{"compound": "ZnMgGe2As4", "space_group": "P222_1, orthorhombic", "method": "r²SCAN", "K0 [GPa]": 64}
{"compound": "Ba5O4", "space_group": "Immm, orthorhombic", "system": "spin-orbit: if heavy", "method": "linear response in r2SCAN", "electron-phonon interaction constant λ": 0.40}
{"compound": "Nb3TeI7", "space_group": "P63mc", "method": "HSE", "calculated band gap [eV]": 1.24}
{"compound": "Hg2TlCl5", "space_group": "P2_1/m, monoclinic", "method": "r2SCAN+rVV10", "magnetic moment [μ_B/atom]": 0.00}
{"compound": "Zn2Ge3O8", "space_group": "P4_332, cubic", "method": "r²SCAN", "magnetic moment [μ_B/atom]": 0.00}
{"compound": "WNb2Te3S6", "space_group": "Pmc2_1, orthorhombic", "method": "vdW-DF3-opt2", "E_f [eV per atom]": -0.73}
{"compound": "Pb4La4Ti7O24", "space_group": "I4/mmm", "system": "(103) surface", "method": "r²SCAN", "surface formation energy [J m⁻²]": 1.01}
{"compound": "Ti8C5", "space_group": "R-3m", "method": "linear response in r2SCAN", "electron-phonon interaction constant λ": 0.18}
{"compound": "Rh3LaB", "space_group": "Pm-3m, cubic", "method": "DFT-LDA", "K0 [GPa]": 200}
{"compound": "Pb2MoO4", "space_group": "P21/c", "system": "temperature: 300", "method": "Boltzmann equation in r2SCAN+U", "average phonon linewidth-to-frequency ratio at 300 K from the Boltzmann transport equation with r2SCAN+U [%]": 2.78, "coherence fraction κC/κL at 300 K (r2SCAN+U, BTE) [%]": 9.17}
{"compound": "Cu2AgSnP7", "space_group": "P21/m", "system": "temperature: 300", "method": "r²SCAN", "lattice thermal conductivity κL in the c direction at 300 K from the phonon BTE with the r2SCAN functional [W m⁻¹ K⁻¹]": 2.93}
{"compound": "Nb2Ti", "space_group": "P-3m1, trigonal", "method": "r²SCAN", "minimum over directions of the r2SCAN phonon-limited resistivity ρ at 300 K [μΩ cm]": 38.98, "resistivity anisotropy ρ_max/ρ_min (r2SCAN)": 1.68, "phonon-limited resistivity at 77 K from the Ziman formula (r2SCAN) [μΩ cm]": 8.96, "temperature coefficient of the phonon-limited resistivity at 300 K in r2SCAN [% per K]": 0.357, "Drude relaxation time at 300 K (r2SCAN) [fs]": 3.3, "Drude plasma frequency calculated with r2SCAN [eV]": 5.27}